DFT results

- Mg2 Te3 Zn1 [C2/m, no. 12]: r²SCAN+rVV10 crystal density 4.38 g/cm^3, cohesive energy (E_coh) 2.92 eV/atom
- Al1 Be6 Fe7 [P4/mmm, no. 123]: r2SCAN meta-GGA crystal density 5.59 g/cm^3, energy above the convex hull of competing phases 105 meV atom⁻¹, cohesive energy (E_coh) 4.32 eV/atom, electronic DOS g(EF) 0.37 per eV per atom